Simulation summary

Formula  System  Theory  Remark  Average O-Hf back-bond ICOHP before surface modification (bonds that stay intact, surface O that receives 1 added H) [eV]  Final-state average ICOHP of the unbroken back bonds to Hf of surface O atoms having 1 added H neighbors [eV]
amorphous HfO<sub>2</sub> with 6.7 OH/nm² after adsorption of 1.7 HF/nm²  1.20 nm² cell  r2SCAN+rVV10  a rebuilt layer, which a real surface needn't reach; from a provisional projection; one patch of a glass that a learned potential made  -4.53  -3.08